Simulation summary

Fe₂O₃ (iron oxide) (#62) / DFT (PBE) / computed least direct gap 0.92 eV; vs measured: Fe2O3 (corundum, R-3c): smallest direct gap 2.58 eV (photoelectrochemical spectral response)
Au₇IP₁₀ (#189) / HSE06 hybrid DFT / computed least direct gap 1.19 eV